Rb2AgBr3Cl (Amm2), neutral Rb vacancy, 28-atom cell | r2SCAN meta-GGA | average outward relaxation of the first-neighbor shell around the defect: 0.075 angstrom | displacement d_max of the most displaced host atom: 0.153 angstrom